We ran r2SCAN+rVV10//rev-vdW-DF2 on the surface reaction cyclo[CH(SiI$_2$)CHCHCHCH](ads) → cyclo[CH(SiI)CHCHCHCH](ads) + I(ads) on ScSi(010) with Sc/Si termination (cell with c < a < b) (remark: not checked against measurements) and found that its reaction energy (each species adsorbed separately) is -0.79 eV.

When BHCl$_2$(ads) → BCl$_2$(ads) + H(ads) on the Rh(100) surface is calculated with RPBE//rev-vdW-DF2 (remark: not checked against measurements), the reaction energy (each species adsorbed separately) is -0.24 eV.

We ran RPBE//rev-vdW-DF2 on the dissociation of SiF$_4$* into SiF$_3$* and F* on the Si-terminated Mo$_3$Si(110) surface precovered with 14.8 Si atoms/nm² (1.35 nm² cell) (remark: not checked against measurements; the surface itself rearranges; the layer rearranges into a higher form than its reference, and a lower one may exist; an adsorbed state may be short-lived; the layer has a lower arrangement that the search missed) and found that its reaction energy (each species adsorbed separately) is -0.38 eV.

We ran r2SCAN+rVV10 on the reaction Si-C + CH3OH → Si-OCH3 + H-C of one molecule with one Si-C bond in hydrogenated a-SiC containing 42 atom % H (Si$_{40}$C$_{44}$H$_{60}$ supercell) (at one 1.91 Å bond picked for a low transition state, with the attacked Si bonded to 1 H and 3 C, and the leaving C to 1 H and 3 Si at angles of 101°, 103° and 131° to the bond) (remark: this method missed its lab check on reaction energies; the glass is a bond-switching model) and found that its reaction energy (from the free gas and the empty glass, negative if favourable) is -1.35 eV.

When the reaction Zn (adatom) + Ga (top layer) → Zn (top layer) + Ga (adatom) (an adatom's exchange into the top layer) on GaP(110) clean surface (1.25 nm² cell) is calculated with ωB97M-V//r2SCAN+rVV10 (remark: not checked against measurements), the reaction energy is -0.01 eV.

We ran optB88-vdW//rev-vdW-DF2 on SiH$_2$Cl$_2$* → SiH$_2$Cl* + Cl* on NiSi(111) (Ni/Si-terminated) with 0.6 nm⁻² of preadsorbed 1,4-diisopropyl-1,4-diazabutadiene (1.54 nm² cell, iPr-dad: 1,4-diisopropyl-1,4-diazabutadiene) (remark: not checked against measurements) and found that its reaction energy (each species adsorbed separately) is -1.41 eV.

We ran RPBE//rev-vdW-DF2 on the reaction (MeCp)* → cyclo[C(CH2)CHCHCHCH]* + H* on Al-terminated D023-ZrAl3(110) (remark: not checked against measurements) and found that its reaction energy (each species adsorbed separately) is 0.45 eV.

We ran RPBE//rev-vdW-DF2 on the reaction CH2C(CH)CH2* → CH2C(C)CH2* + H* on Al-terminated Ni2Al3(10-11) (remark: not checked against measurements) and found that its reaction energy (each species adsorbed separately) is 0.22 eV.